Be2Zr in No. 191
functional: LAK
density of states within about 0.2 eV of the Fermi level: 0.544 states/eV per atom
mean Fermi velocity: 4.996 10⁵ m/s

N2Zn2Zr in No. 164, lattice fixed to that of Mg2ZrN2
functional: r2SCAN
lowest optical phonon at the zone centre (negative if imaginary): -45.87 cm⁻¹